{"formula": "SiO2 on the polar faces of 4H-SiC (model 4)", "case": "C atom (bonded to 3 C at 1.57 Å; 0.4 Å from the defect's centre; 3.5 Å into the 4H-SiC from the interface at the C face (000-1) of 4H-SiC) at a Si vacancy (charge +1; spin moment 1 μB; 3.9 Å into the 4H-SiC from the interface at the C face (000-1) of 4H-SiC) in a stack", "xc": "HSE06", "remark": "one small model of the interface; atoms move off their sites", "IAO atomic charge of carbon in the electronic ground state [e]": -0.04}